At the PBE level, a neutral germanium-site vacancy (V_Ge) in calcium cadmium zinc germanide (CaCdZn₄Ge₂) (R-3m, #166) (32-atom cell) shows an average outward breathing displacement of the defect's nearest neighbours of -0.647 Å and a displacement d_max of the most displaced host atom of 0.648 Å.
At the PBEsol level, a neutral Zr vacancy in ZrTaC2 (P4/mmm) (32-atom cell) shows an average outward breathing displacement of the defect's nearest neighbours of 0.025 Å and a displacement d_max of the most displaced host atom of 0.045 Å.
According to PBE, a neutral W vacancy in WMoP3As (Cm) (36-atom cell) has an average outward breathing displacement of the defect's nearest neighbours of -0.035 Å and a displacement d_max of the most displaced host atom of 0.250 Å.
According to PBEsol, a neutral palladium antisite on the iron site (Pd_Fe) in L12 Pd₃Fe (32-atom cell) has an average outward breathing displacement of the defect's nearest neighbours of 0.036 Å and a displacement d_max of the most displaced host atom of 0.036 Å.
According to r2SCAN, a neutral gallium antisite on the scandium site (Ga_Sc) (site 2 of 2) in ordered Sc₀.₇₅Ga₀.₂₅N (P4/mmm, #123) (32-atom cell) has an average outward breathing displacement of the defect's nearest neighbours of -0.016 Å and a displacement d_max of the most displaced host atom of 0.032 Å.
According to LDA, a neutral phosphorus antisite on the gallium site (P_Ga) (site 3 of 6) in Ga₃PAs₂ (P3m1, #156) (36-atom cell) has an average outward breathing displacement of the defect's nearest neighbours of 0.062 Å and a displacement d_max of the most displaced host atom of 0.142 Å.
At the PBEsol level, a neutral nitrogen-site vacancy (V_N) (site 1 of 6) in Y₃ScIn₄Al₄N₁₂ (P3m1, #156) (24-atom cell) shows an average outward breathing displacement of the defect's nearest neighbours of 0.052 Å and a displacement d_max of the most displaced host atom of 0.112 Å.
According to r2SCAN, a neutral Au-on-In antisite in Au2InGa2 (P63/mmc) (30-atom cell) has an average outward breathing displacement of the defect's nearest neighbours of -0.013 Å and a displacement d_max of the most displaced host atom of 0.033 Å.
According to PBE, a neutral manganese-site vacancy (V_Mn) in manganese(II) oxide (R-3m, #166) (28-atom cell) has an average outward breathing displacement of the defect's nearest neighbours of 0.258 Å and a displacement d_max of the most displaced host atom of 0.276 Å.
According to PBE, a neutral potassium-site vacancy (V_K) in ordered Na₀.₅K₀.₅Cl (R-3m, #166) (28-atom cell) has an average outward breathing displacement of the defect's nearest neighbours of 0.123 Å and a displacement d_max of the most displaced host atom of 0.139 Å.
According to LDA, a neutral C-on-Si antisite (site 1 of 4) in SnSi4C5 (Cm) (30-atom cell) has an average outward breathing displacement of the defect's nearest neighbours of -0.227 Å and a displacement d_max of the most displaced host atom of 0.247 Å.
According to rVV10, a neutral selenium-site vacancy (V_Se) (site 1 of 4) in ordered In₀.₇₅Ga₀.₂₅Se (Cm, #8) (under +1% of biaxial strain in the (10-10) plane, 32-atom cell) has an average outward breathing displacement of the defect's nearest neighbours of 0.272 Å and a displacement d_max of the most displaced host atom of 0.679 Å.
At the PBE level, a neutral Ge-on-Mo antisite in WMoGeSi3 (P4mm) (24-atom cell) shows an average outward breathing displacement of the defect's nearest neighbours of 0.064 Å and a displacement d_max of the most displaced host atom of 0.097 Å.
According to rVV10, a neutral tungsten antisite on the molybdenum site (W_Mo) (site 3 of 3) in ordered W₀.₂₅Mo₀.₇₅SeTe (P3m1, #156) (36-atom cell) has an average outward breathing displacement of the defect's nearest neighbours of 0.001 Å and a displacement d_max of the most displaced host atom of 0.004 Å.
According to PBEsol, a neutral mercury antisite on the zinc site (Hg_Zn) (site 3 of 3) in ordered Hg₀.₄Zn₀.₆S (Cm, #8) (30-atom cell) has an average outward breathing displacement of the defect's nearest neighbours of 0.173 Å and a displacement d_max of the most displaced host atom of 0.176 Å.
According to PBE, a neutral oxygen-site vacancy (V_O) in BNbO₄ (I4₁/amd, #141) (36-atom cell) has an average outward breathing displacement of the defect's nearest neighbours of 0.239 Å and a displacement d_max of the most displaced host atom of 0.242 Å.
According to PBEsol, a neutral selenium antisite on the platinum site (Se_Pt) in PtSeTe (P3m1, #156) (27-atom cell) has an average outward breathing displacement of the defect's nearest neighbours of 0.167 Å and a displacement d_max of the most displaced host atom of 0.209 Å.
At the r2SCAN level, a neutral thorium-site vacancy (V_Th) in thorium titanium boride (ThTiB₄) (Cmmm, #65) (24-atom cell) shows an average outward breathing displacement of the defect's nearest neighbours of 0.007 Å and a displacement d_max of the most displaced host atom of 0.166 Å.
According to PBEsol, a neutral selenium antisite on the sulfur site (Se_S) in ordered PbS₀.₅Se₀.₅ (P3m1, #156) (36-atom cell) has an average outward breathing displacement of the defect's nearest neighbours of 0.075 Å and a displacement d_max of the most displaced host atom of 0.092 Å.
At the r2SCAN level, a neutral aluminum-site vacancy (V_Al) (site 2 of 2) in ordered AlTa₀.₅Nb₀.₅O₄ (Pnc2, #30) (48-atom cell) shows an average outward breathing displacement of the defect's nearest neighbours of 0.162 Å and a displacement d_max of the most displaced host atom of 0.267 Å.
At the r2SCAN level, a neutral arsenic-site vacancy (V_As) (site 1 of 4) in ordered GaP₀.₂As₀.₈ (Cm, #8) (30-atom cell) shows an average outward breathing displacement of the defect's nearest neighbours of -0.206 Å and a displacement d_max of the most displaced host atom of 0.723 Å.
At the PBE level, a neutral lithium-site vacancy (V_Li) in rock-salt lithium fluoride (54-atom cell) shows an average outward breathing displacement of the defect's nearest neighbours of 0.106 Å and a displacement d_max of the most displaced host atom of 0.107 Å.
At the PBEsol level, a neutral indium antisite on the thallium site (In_Tl) in thallium indium disulfide-II (R-3m, #166) (28-atom cell) shows an average outward breathing displacement of the defect's nearest neighbours of -0.014 Å and a displacement d_max of the most displaced host atom of 0.014 Å.
At the PBEsol level, a neutral cobalt-site vacancy (V_Co) in intermetallic MnFeCoNi₅ (P4/mmm, #123) (32-atom cell) shows an average outward breathing displacement of the defect's nearest neighbours of -0.025 Å and a displacement d_max of the most displaced host atom of 0.033 Å.